Task: estimate the r2SCAN+rVV10 result for Sc4BI5 (C2/m).
Answer: max. atomic moment 0.04 Bohr magnetons, magnetisation μ_0M 0.01 T and absolute value of the spin polarization at E_F 10 %